Calculated properties

[GGA-PBEsol] ordered MoS1.5Te0.5 (space group P3m1, trigonal): calculated HOMO-LUMO energy gap ΔE_HL = 0.181 eV
[GGA-PBEsol] Ga3SbAs2 (space group P3m1), Ge substituting for Sb (site 1 of 2), 12.5% Ge: calculated HOMO-LUMO energy gap ΔE_HL = 0.000 eV
[PBE+D3] InGaPAs (space group R3m), Si substituting for Ga, 1 in 7: calculated HOMO-LUMO energy gap ΔE_HL = 0.000 eV
[HSEsol] YIn2GaN4 (space group Cm), neutral Ga vacancy, 32-atom cell: calculated HOMO-LUMO energy gap ΔE_HL = 1.044 eV, net spin magnetisation per cell = 3 μ_B, highest spin magnetic moment among all atomic sites = 0.627 μ_B
[GGA-PBEsol] SnPbTe2 (space group P4/nmm), neutral Te vacancy (next to 5 Pb and 1 Sn), 32-atom cell: calculated HOMO-LUMO energy gap ΔE_HL = 0.000 eV
[GGA-PBEsol] ordered Cd0.5Hg0.5S (space group Cm, monoclinic), under +0.8% of biaxial strain in the (10-10) plane: calculated HOMO-LUMO energy gap ΔE_HL = 0.120 eV
[SCAN] SrB6 (space group Pm-3m): calculated HOMO-LUMO energy gap ΔE_HL = 0.000 eV
[r2SCAN+D3(BJ)-ATM] Na3As-type lithium phosphide, Ge atom occupying a P lattice site, under +2% of biaxial strain in the (0001) plane, 25% Ge: calculated HOMO-LUMO energy gap ΔE_HL = 0.000 eV